With r²SCAN, we obtain for Dy3CuSnS7 [No. 173] (remark: 4f levels left out) a first-order pressure coefficient of the electronic gap of 27.7 meV/GPa, a computed hydrostatic deformation potential of the gap (dE_g/dlnV) of -1.80 eV, a computed V(∂Eg^dir/∂V) of -1.81 eV and a bulk modulus of elasticity of 65.1 GPa.

With r²SCAN+U, we obtain for Ba3Ti2MoO9 [No. 12] a first-order pressure coefficient of the electronic gap of -11.7 meV/GPa, a computed hydrostatic deformation potential of the gap (dE_g/dlnV) of 2.06 eV, a computed V(∂Eg^dir/∂V) of 1.98 eV, a d(log moment)/d(log volume) of 0.43 and a bulk modulus of elasticity of 176 GPa.

With r²SCAN+rVV10, we obtain for Cs3SbS4 [No. 62] a first-order pressure coefficient of the electronic gap of 69.3 meV/GPa, a computed hydrostatic deformation potential of the gap (dE_g/dlnV) of -1.20 eV, a computed V(∂Eg^dir/∂V) of -1.20 eV and a bulk modulus of elasticity of 17.3 GPa.

With r²SCAN+rVV10, we obtain for CsBBr4 [No. 63] a first-order pressure coefficient of the electronic gap of -71.5 meV/GPa, a computed hydrostatic deformation potential of the gap (dE_g/dlnV) of 0.63 eV, a computed V(∂Eg^dir/∂V) of 0.63 eV and a bulk modulus of elasticity of 8.9 GPa.

Calculations on Sr2MgMoO6 [No. 14] with r²SCAN yield a first-order pressure coefficient of the electronic gap of 6.3 meV/GPa, a computed hydrostatic deformation potential of the gap (dE_g/dlnV) of -0.90 eV, a computed V(∂Eg^dir/∂V) of -0.94 eV and a bulk modulus of elasticity of 142 GPa.

With r²SCAN, we obtain for Ag5Zn2F12 [No. 12] a first-order pressure coefficient of the electronic gap of -25.8 meV/GPa, a computed hydrostatic deformation potential of the gap (dE_g/dlnV) of 1.20 eV, a computed V(∂Eg^dir/∂V) of 1.18 eV, a d(log moment)/d(log volume) of 0.35 and a bulk modulus of elasticity of 46.7 GPa.

Calculations on Ag2HgGeTe3S [No. 8] with r²SCAN+rVV10 yield a first-order pressure coefficient of the electronic gap of 77.0 meV/GPa, a computed hydrostatic deformation potential of the gap (dE_g/dlnV) of -2.94 eV, a computed V(∂Eg^dir/∂V) of -2.94 eV and a bulk modulus of elasticity of 38.2 GPa.

Calculations on Na(H3PO4)(H2PO4) [No. 14] with r²SCAN yield a first-order pressure coefficient of the electronic gap of 114 meV/GPa, a computed hydrostatic deformation potential of the gap (dE_g/dlnV) of -3.33 eV, a computed V(∂Eg^dir/∂V) of -3.33 eV and a bulk modulus of elasticity of 29.2 GPa.